Calculated properties

PBE0-D3(BJ) on r2SCAN+rVV10 geometries run on densified a-SiO2, reaction Si-O + H2O → Si-OH + H-O of one molecule with one Si-O bond, averaged over 3 representative bonds (remark: barely checked against measurements; the glass is a bond-switching model; probably about 0.2 eV too low, to judge by coupled cluster on molecules; at some sites the attacked bond doesn't fully break; includes the molecule's move from another atom, where it may react more easily) finished: activation barrier (from the molecule's lowest state beside the bond) = 1.69 eV
r2SCAN ΔSCF run on In-Ga-Zn oxide (amorphous, 3:2:1 metal atomic ratio), hydroxyl's O at interstitial H (charge +1) (remark: a learned potential made the glass; without the cell's charged background, about 0.2 eV higher per unit of positive charge; some sites include a lasting rearrangement of the glass) finished: core-level O 1s binding-energy shift (relative to its element's mean in the defect-free film, mean over 8 sites) = 1.38 eV, core-level O 1s binding-energy shift (relative to its element's mean in the defect-free film, lowest of 8 sites) = 1.11 eV, core-level O 1s binding-energy shift (relative to its element's mean in the defect-free film, highest of 8 sites) = 1.94 eV